[r2SCAN+rVV10] Cl-covered GaAs(110) at a coverage of 13.3 Cl atoms/nm², starting from the clean surface, 1.35 nm² cell (remark: a rebuilt layer, which a real surface needn't reach): mean Bader charge after the modification (surface As bonded to 1 Cl of the added atoms) = 0.65 e